Q: What does HISS + one-dimensional multiphonon theory with HSE06 coupling give for platinum on the silicon site (Pt_Si) in beta-Si3N4 (total spin moment of 0 μB in the 0 charge state and 1 μB in the -1 charge state) (remark: a lower electronic state was found; other routes probably dominate; depends on where the coupling is taken; such values missed their lab check badly, and real capture can be far faster)?
A: The direct NMP hole capture cross section, 300 K, charge state -1 is 5.5e-19 cm².

Q: What does PBEsol with spin-orbit coupling give for monolayer In2Se3 with the α-In2Se3-type structure (biaxial strain of -1%, optimized from a polar starting geometry, lower metal four-coordinate and upper metal six-coordinate) (remark: not checked against measurements; another form is lower than the polar one)?
A: The energy of the valence band top at the Gamma point measured from the vacuum level above is -6.202 eV and the conduction band minimum at Γ relative to the top vacuum level is -5.435 eV.